Simulation summary

formula; case; theory; remark; result
Cu(111): cyclo[CCH(O)CHCHCH]* → cyclo[C(O)CCHCHCH]* + H*; -; RPBE//rev-vdW-DF2; -; activation barrier from the adsorbed reactant 0.50 eV
hydroxylated (0001) surface of hexagonal La2O3 with 10.0 OH groups per square nanometer; "band of the O-H stretch of OH bonded to three La (the higher in wavenumber of 2 such; 3 modes per cell) at the reacting site before the step O-H* + MoO2Cl2 → O-MoO2Cl* + HCl, 1.2 nm² cell"; r2SCAN+rVV10; "such values missed their lab check in r2SCAN+rVV10; one of several forms of this termination"; "harmonic wavenumber of the band's lowest mode 3804 cm-1; harmonic wavenumber of the band's highest mode 3816 cm-1"
amorphous indium gallium oxide with an atomic In:Ga ratio of 3:1; "In atom (bonded to 6 O; 3.39 Å from the defect) at an O vacancy holding two H (charge 0; as two H on metals; the missing O was bonded to 3 In and 1 Ga; nearest metals In at 2.1 Å, Ga at 2.2 Å, In at 2.3 Å, In at 2.4 Å and In at 3.3 Å)"; HSE06 on r2SCAN geometries; "such values missed their lab check, which had only other elements; a learned potential made the glass"; quadrupole coupling C_Q of ¹¹⁵In 124 MHz
the aqueous half-reaction [Cu(C6H12NO4)(H2O)2]⁺ + e⁻ ⇌ [Cu(C6H12NO4)(H2O)] + H2O; ligand, in any protonation state: bicinate; ωB97M-V/C-PCM//B3LYP-D4 with no outer waters and a literature proton hydration energy; the same calculation in ωB97M-V/SMD missed its lab check; standard reduction potential vs SHE 0.11 V